DFT results

| Crystal | Symmetry | Case | Theory | Remark | Result |
|---|---|---|---|---|---|
| Mn3Pd4Zn | I4/mmm | neutral Pd vacancy, 32 atoms per supercell | r²SCAN | - | DOS within ~0.4 eV of E_F 0.313 states/eV per atom; total magnetic moment per cell 0.027 μB; largest local spin magnetic moment μ_spin 4.268 μB |
| 2H-tantalum(IV) sulfide | - | La at the Ta position, 1 of 8 replaced | rev-vdW-DF2 | doubtful: the cells may differ in a second way, such as a distortion that only some of them made, so their differences needn't come from the stated change | DOS within ~0.4 eV of E_F 0.546 states/eV per atom |
| Au5Ag2Cu | C2/m | neutral Au vacancy (next to 8 Au and 4 Cu), 32-atom cell | vdW-DF | - | DOS within ~0.4 eV of E_F 0.272 states/eV per atom |
| PuPt5 | Cm | Co substituting for Pt (site 3 of 3), 1 in 30 | PBEsol | - | DOS within ~0.4 eV of E_F 1.733 states/eV per atom; DOS spin polarization near E_F -1.92 %; total magnetic moment per cell 1.82 μB; largest local spin magnetic moment μ_spin 4.395 μB |
| MgW4Ir5 | P4/mmm | - | r²SCAN | doubtful | DOS within ~0.4 eV of E_F 0.532 states/eV per atom |
| TaPd2 | Immm | - | optB88-vdW | - | DOS within ~0.4 eV of E_F 0.590 states/eV per atom |
| Ti8Sn | I4/mmm | - | r2SCAN+SOC | - | DOS within ~0.4 eV of E_F 1.191 states/eV per atom |
| SnPtSe4 | P-3m1 | Sb at the Sn position, 1 of 4 replaced | rev-vdW-DF2 | - | DOS within ~0.4 eV of E_F 0.271 states/eV per atom |
| Ca2RhIn8 | P4/mmm | neutral Rh-on-In antisite (site 3 of 3), 33-atom cell | SOGGA | - | DOS within ~0.4 eV of E_F 0.451 states/eV per atom |
| Ru2RhCo3Al6 | P1 | Mn at the Co position (site 1 of 3), 1 of 9 replaced | r2SCAN+rVV10 | doubtful: the cells may be in different spin or electronic states, so their differences needn't come from the stated change | DOS within ~0.4 eV of E_F 0.298 states/eV per atom |
| NbIr | Pmma | (001) surface, 14.5 Å film | HSE06 | - | DOS within ~0.4 eV of E_F 0.729 states/eV per atom |
| VMoN2 | P-6m2 | Sb at the vanadium position, 1 of 9 replaced | rev-vdW-DF2 | - | DOS within ~0.4 eV of E_F 0.479 states/eV per atom |
| YRuSi | P4/nmm | neutral Y-on-Ru antisite defect, 24 atoms per supercell | HISS | - | DOS within ~0.4 eV of E_F 0.417 states/eV per atom |
| Y2SnN | R-3m | neutral N vacancy, 28-atom cell | r²SCAN | - | DOS within ~0.4 eV of E_F 0.403 states/eV per atom |
| V4SO7 | Imm2 | middle pair | PBEsol | - | DOS within ~0.4 eV of E_F 0.497 states/eV per atom; DOS spin polarization near E_F 71.03 %; total magnetic moment per cell 7.991 μB; largest local spin magnetic moment μ_spin 1.062 μB; E_int of the pair (< 0 for attraction) -1.114 eV |
| CoPtNi2 | P4/mmm | neutral Ni-on-Pt antisite defect, 32 atoms per supercell | r2SCAN+rVV10 | - | DOS within ~0.4 eV of E_F 0.901 states/eV per atom; DOS spin polarization near E_F -70.46 %; total magnetic moment per cell 32.87 μB; largest local spin magnetic moment μ_spin 2.111 μB |
| La2Cu3Ga6 | P31m | - | SOGGA | - | DOS within ~0.4 eV of E_F 0.543 states/eV per atom |
| FeCoPdNi | P4mm | neutral Co-on-Pd antisite defect, 32 atoms per supercell | r²SCAN | - | DOS within ~0.4 eV of E_F 0.808 states/eV per atom; DOS spin polarization near E_F -66.48 %; total magnetic moment per cell 49.44 μB; largest local spin magnetic moment μ_spin 3.037 μB |
| Sc3Zr3MnSb2 | P-62m | neutral Sb vacancy, 27-atom cell | r²SCAN | - | DOS within ~0.4 eV of E_F 0.845 states/eV per atom; DOS spin polarization near E_F 26.60 %; total magnetic moment per cell 5.89 μB; largest local spin magnetic moment μ_spin 3.064 μB |
| Ta7Nb5 | Cmmm | Zr substituting for Nb (site 3 of 3), 1 in 10 | HSEsol | - | DOS within ~0.4 eV of E_F 1.151 states/eV per atom |
| Ti3TaC | C2/m | neutral Ta vacancy, 30 atoms per supercell | r2SCAN+SOC | - | DOS within ~0.4 eV of E_F 0.922 states/eV per atom |
| MoWP2O8F2 | P-1 | - | rMS-RPBEl | - | DOS within ~0.4 eV of E_F 0.251 states/eV per atom; DOS spin polarization near E_F -41.46 %; largest local spin magnetic moment μ_spin 2.121 μB |
| ZrPd2Au | I4/mmm | Ag at the Pd position, 1 of 16 replaced | HISS | - | DOS within ~0.4 eV of E_F 0.261 states/eV per atom |
| SnPt4Se10 | P-3m1 | - | TASK | - | DOS within ~0.4 eV of E_F 0.111 states/eV per atom |